HfO₂ in the monoclinic P21/c phase with cation-site fractions of 3.12% Y and 3.12% Gd and a compensating O-site vacancy fraction of 1.56%, stress-free, one quasi-random Hf30YGdO63 cell | HSE06 on r²SCAN+rVV10 geometries (remark: not checked against measurements; 4f levels left out) | highest filled level relative to the polar Pca21 phase's (aligned at the anions): 0.03 eV | lowest empty level relative to the polar Pca21 phase's (aligned at the anions): 0.17 eV
α-Al₂O₃(0001) (hydroxylated, bridging OH: 15.3 nm⁻²), band of the Hf-Cl stretch of Cl bonded to Hf (one mode per cell) at the reacting site after the step O-H* + O-HfCl3* → (O)2HfCl2* + HCl (earlier: HfCl4 binds at O-H and loses Cl as HCl), 1.4 nm² cell | rev-vdW-DF2 (remark: such values missed their lab check in r2SCAN+rVV10; the product may have lower forms; less sure, as it couples to atoms that were held) | harmonic wavenumber: 322 cm-1
a-InZnO (In:Zn = 5:1), In atom (bonded to 6 O; 3.56 Å from the defect) at interstitial H (charge -1; as a hydroxyl; nearest metals In at 2.7 Å, In at 2.8 Å, In at 2.8 Å, In at 2.8 Å and In at 2.9 Å) | DFT (r2SCAN) (remark: such values missed their lab check, which had only other elements; a learned potential made the glass; metals trap two of the electrons, and in HSE06 such forms are almost never as stable as charge +1; includes a lasting rearrangement of the glass) | quadrupole coupling C_Q of ¹¹⁵In: 267 MHz | field-gradient asymmetry η: 0.73
SiO₂ with an amorphous structure, one NH3 molecule | r²SCAN+rVV10 (remark: not checked against measurements; a learned potential made the glass; in some cells a lower path may be missing) | barrier to permeation (highest point of the easiest path through the glass, relative to the free gas, median over 5 cells): 0.15 eV | barrier to permeation with zero-point energy (highest point of the easiest path through the glass, relative to the free gas, median over 5 cells): 0.28 eV | barrier to diffusion (highest point of the easiest path through the glass, relative to the lowest site, median over 5 cells): 0.78 eV | barrier to diffusion with zero-point energy (highest point of the easiest path through the glass, relative to the lowest site, median over 5 cells): 0.73 eV
β-Si₃N₄(0001) terminated by 6.0 OH and 6.0 NH per nm², after substitution of 4.0 OH per nm² by F, reaction OH(surface) + 1/2 F2(g) → F(surface) + 1/2 O2(g) + 1/2 H2(g), 1.50 nm² cell | r²SCAN+rVV10 (remark: not checked against measurements; the starting surface has a lower form) | mean reaction energy (from zero up to this coverage): -0.72 eV
m-HfO₂ (1̄11) slab in vacuum (P21/c, 5 cation layers), bare | r²SCAN on r²SCAN+rVV10 geometries (remark: not checked against measurements) | surface energy (mean of both faces): 1.26 J/m2 | energy relative to the bulk monoclinic (P21/c) phase: 343.3 meV per cation | magnitude of the difference between its faces' vacuum levels: 0.00 eV
gas-phase dissociative electron attachment e⁻ + iPrNH2 → NHiPr⁻ + H, parent molecule: isopropylamine | r²SCAN-D4//ωB97X-D3(BJ) (remark: not checked against measurements) | thermochemical threshold energy at 0 K: 3.41 eV
the reaction CH3* → CH2* + H* on Mo(321) | harmonic transition-state theory on r²SCAN+rVV10//rev-vdW-DF2 (remark: the same calculation in rev-vdW-DF2 missed its lab check on barriers) | log10 of the forward rate constant in s⁻¹ (200 °C): 6.0 | log10 of the forward rate constant in s⁻¹ (300 °C): 7.1 | log10 of the forward rate constant in s⁻¹ (400 °C): 8.0 | log10 of the backward rate constant in s⁻¹ (300 °C, per site at unit coverages): 4.8
Ir(CH3C(O)CC(CH3)O)(acac)2 adsorbed on Ir(111), acac: acetylacetonate | optB88-vdW//rev-vdW-DF2 (remark: the same calculation in rev-vdW-DF2 missed its lab check) | formation energy (against Ir(s), CH4(g), H2O(g) and H2(g)): 14.03 eV
H-covered Si(100)-p(2×1) with all dimers doubly occupied (one H per dimer Si), C atom (in C5H13AlO; bonded to H, O and 2 C) of reacted AlMe2(OiPr) (inserted into a surface Si-Si bond), coverage 0.85 per nm² | r²SCAN ΔSCF on r²SCAN+rVV10 geometries (remark: not checked against measurements; other products may be lower) | initial-state part of the C 1s shift (relative to C bonded to H, O and 2 C in gaseous AlMe2(OiPr)): 1.50 eV
a-InGaZnO₄ at a low density of 5.53 g/cm³, Ga atom (bonded to 4 O; to 5 O without the defect; 2.48 Å from the defect) at an O vacancy (charge 0; the missing O was bonded to 2 In and 2 Ga; nearest metals Ga at 1.7 Å, In at 1.8 Å, In at 2.4 Å, Ga at 2.5 Å and In at 3.3 Å) | DFT (r2SCAN) (remark: such values missed their lab check; a learned potential made the glass) | quadrupole coupling C_Q of ⁷¹Ga: 13.9 MHz | field-gradient asymmetry η: 0.48
free pair of neutral nitrogen and manganese atoms, lowest electronic state found, classical scattering by the repulsive part of the potential, by centre-of-mass energy | scalar-relativistic CCSD(T) (remark: not checked against measurements) | momentum-transfer cross section (at 100 eV): 1.86 Å² | momentum-transfer cross section (at 300 eV): 1.12 Å² | momentum-transfer cross section (at 1000 eV): 0.539 Å² | momentum-transfer cross section (at 3000 eV): 0.222 Å²